{"compound": "Ta3NbSi3", "space_group": "Cmcm", "method": "r²SCAN", "average bond length from Ta to its 10 closest atoms [Å]": 2.780}
{"compound": "tantalum molybdenum silicide TaMo2Si4", "space_group": "Amm2", "method": "r²SCAN", "average bond length from Ta to its 10 closest atoms [Å]": 2.681}